Computed values

crystal & case & functional & remark & ΔE from the separately adsorbed products to the top of the proposed path [eV] \\
\hline
the reaction O2* → 2 O* on Al-terminated RuAl(100) precovered with 16.7 O per nm² & 1.07 nm² cell & r²SCAN+rVV10//rev-vdW-DF2 & the same calculation in rev-vdW-DF2 missed its lab check on clean surfaces' barriers; the surface itself rearranges; the layer rearranges into a lower form than its reference; the layer has a lower arrangement that the search missed; the barrier may be too high, as the path starts above the reactants' lowest state; counts from the reactant's rearranged layer; the top may be too high, as its layer is in a higher form than the reactant's; no saddle was found on the path & 8.85 \\
surface reaction CHC_ads → C2_ads + H_ads on Mo(110) with 14.3 × 10¹⁴ cm⁻² of preadsorbed O & simulation cell of 1.12 nm² in the surface plane & r²SCAN+rVV10//rev-vdW-DF2 & the same calculation in rev-vdW-DF2 missed its lab check on clean surfaces' barriers; the surface itself rearranges; the layer rearranges into a higher form than its reference, and a lower one may exist; an adsorbed atom has sunk below the surface; the search may have missed a lower arrangement of the layer; no saddle, and the path may rise further & 1.76 \\